Compound & Symmetry & Functional & Lowest photon energy with direct absorption coefficient α_dir ≥ 1 μm⁻¹ [eV] & Calculated E_onset − Eg [eV] & Lowest photon energy with direct absorption coefficient α_dir ≥ 10 μm⁻¹ [eV] & Coefficient of direct absorption for 589 nm light [per μm] & Limiting efficiency of a 0.5-micrometre-thick solar cell based on the direct absorption spectrum [%] \\
\hline
Rb3K3CrCl8 & C2/m & r²SCAN+U+rVV10 shifted to the HSE06 gap & 5.64 & 2.24 & 6.31 & 0.00 & 0.2 \\